DFT results

We ran r²SCAN+rVV10 on HCl/anatase-TiO<sub>2</sub>(001) (coverage 5.5 nm⁻², clean starting surface) (A = 1.28 nm² per surface cell) (remark: a rebuilt layer, which a real surface needn't reach; from a provisional projection; the starting surface has a lower form) and found that its baseline mean ICOHP per surviving Ti–O back bond, prior to modification, surface Ti that goes on to bond 1 added Cl is -4.77 eV and its final-state average ICOHP of the unbroken back bonds to O of surface Ti atoms having 1 added Cl neighbors is -4.66 eV.

When amorphous HfO<sub>2</sub> with 7.5 HCl nm⁻² adsorbed on the clean surface (A = 1.20 nm² per surface cell) is calculated with r²SCAN+rVV10 (remark: a rebuilt layer, which a real surface needn't reach; from a provisional projection; one patch of a glass that a learned potential made), the baseline mean ICOHP per surviving Hf–O back bond, prior to modification, surface Hf that goes on to bond 1 added Cl is -5.38 eV.